Computed values

Task: estimate the r²SCAN+rVV10 result for Cu3Sn (100) (Pmmn) grown on MoO2 (101) (P42/mnm).
Answer: work of separation 1.71 J/m² and shortest distance across 1.99 Å